First-principles data

Crystal  System  Functional  Remark  Result
initially adsorbate-free monoclinic HfO2(001) (restructured, HBr uptake of 8.5 molecules nm⁻²)  reaction HBr(g) → HBr(surface, split or whole), 1.05 nm² supercell  HSE06//r2SCAN+rVV10  not checked against measurements; a rebuilt layer, which a real surface needn't reach  mean reaction energy (from 5.7 per nm² up to this coverage) -0.68 eV
reaction of H3O⁺(aq) with the InAs model cluster In(OH)2(H2O)-AsH2 that hydrolyzes the In–As bond  no further explicit waters, etchant at 1 mol/L, hydrolysis  r2SCAN-D4/SMD//B3LYP-D4  this method missed its lab check; the metal has fewer neighbors than in many solids, so may react far more easily than its film; the metal may hold too few waters; with so few waters the barrier may be far off; ωB97M-V's barriers on metals are below measured ones  Gibbs energy barrier at 25 °C (largest rise from the reactants or any minimum reached first) 108.9 kJ/mol; log10 of the Eyring rate per bond in s⁻¹ (25 °C, 1 mol/L of etchant) -6.3
antipolar orthorhombic Pbca ZrO2 with cation fractions of 6.25% yttrium and 3.12% tungsten  zero stress, one Zr29Y2WO64 special quasirandom structure (SQS)  PBEsol  not checked against measurements  shortest edge of the pseudocubic cell 5.034 Å; middle edge of the pseudocubic cell 5.083 Å; longest edge of the pseudocubic cell 5.254 Å
(Y, Mo) co-doped monoclinic HfO2 (P21/c) with 12.5% Y and 6.25% Mo on the cation sites  zero stress, one Hf26Y4Mo2O64 special quasirandom structure (SQS)  PBEsol  not checked against measurements  shortest edge of the pseudocubic cell 5.126 Å; middle edge of the pseudocubic cell 5.202 Å; longest edge of the pseudocubic cell 5.284 Å